Simulation summary

We ran r²SCAN on GdLuO2(O2) in Cm, #8 and found that its magnetic moment is 0.0 μB per atom. When ZnGa2SnP4 in Pc, #7 is calculated with HSE06+D3, the magnetic moment is 0.0 μB per atom. When Cs2Rb4Mn2O5 in P4_2/mnm, #136 is calculated with r2SCAN+U, the magnetic moment is 0.0 μB per atom. When defect chalcopyrite cobalt thiogallate is calculated with r²SCAN, the magnetic moment is 0.0 μB per atom. We ran r²SCAN on U4PdGa12 in Im-3m, #229 and found that its magnetic moment is 0.0 μB per atom. When cubic perovskite barium bismuth oxide is calculated with r²SCAN, the magnetic moment is 0.0 μB per atom. When Ca2HgCdS4 in R-3m, #166 is calculated with r2SCAN+rVV10, the magnetic moment is 0.0 μB per atom. When MgP4Te in Pmn2_1, #31 is calculated with r2SCAN+rVV10, the magnetic moment is 0.0 μB per atom. When CuNi2O4 in Fd-3m, #227 is calculated with r²SCAN, the magnetic moment is 0.1 μB per atom. When Cu6BeAl in Fm-3m, #225 is calculated with r²SCAN, the magnetic moment is 0.0 μB per atom. When MgGeAs2 in P-4m2 is calculated with r²SCAN, the magnetic moment is 0.0 μB per atom. We ran r²SCAN on NaSrMg in Imma, #74 and found that its magnetic moment is 0.0 μB per atom. We ran r2SCAN+rVV10 on SrLaZnGaSbAsO2 in R3m, #160 and found that its magnetic moment is 0.0 μB per atom. When CuSe2 (copper diselenide) in Pa-3, #205 is calculated with r²SCAN, the magnetic moment is 0.0 μB per atom. We ran r²SCAN on CdI2-type zirconium(IV) telluride and found that its magnetic moment is 0.0 μB per atom. We ran HSE on chalcopyrite magnesium silicon arsenide and found that its magnetic moment is 0.0 μB per atom. When Fe(IO3)3 (iron iodate) in P6_3, #173 is calculated with r2SCAN+U, the magnetic moment is 0.0 μB per atom. We ran r²SCAN on FeCo3 in P6_3/mmc, #194 and found that its magnetic moment is 2.1 μB per atom. When LuBO3 (lutetium orthoborate) in P-62c, #190 is calculated with PBE0, the magnetic moment is 0.0 μB per atom. We ran HSE on Ba2AgP in Fm-3m, #225 and found that its magnetic moment is 0.0 μB per atom. We ran HSE on MgI2 (magnesium diiodide) in Ibam, #72 and found that its magnetic moment is 0.0 μB per atom. We ran r2SCAN+U on TiTaO4 in C2, #5 and found that its magnetic moment is 0.0 μB per atom. We ran r2SCAN+rVV10 on Cs2NiTe2 in Pnnm and found that its magnetic moment is 0.0 μB per atom. When Rh2O3 (rhodium sesquioxide) in Pbcn, #60 is calculated with r²SCAN, the magnetic moment is 0.0 μB per atom. We ran r²SCAN on YSiF in P4/nmm, #129 and found that its magnetic moment is 0.0 μB per atom. When CuNb2HS4 in Pmma is calculated with r²SCAN, the magnetic moment is 0.0 μB per atom. When low cristobalite (silicon dioxide) is calculated with r²SCAN, the magnetic moment is 0.0 μB per atom. When CuNi6O12 in I41/amd is calculated with r²SCAN, the magnetic moment is 0.1 μB per atom. We ran r²SCAN on ZnS (zinc(II) sulfide) in P4_2/mnm, #136 and found that its magnetic moment is 0.0 μB per atom. When ordered Mg0.25Zn0.75O in Pmc2_1, #26 is calculated with r²SCAN, the magnetic moment is 0.0 μB per atom. When Be2PdSe3 in P42/mmc is calculated with r²SCAN, the magnetic moment is 0.0 μB per atom. When Rb4Au3Br in P4/mmm, #123 is calculated with r²SCAN, the magnetic moment is 0.0 μB per atom.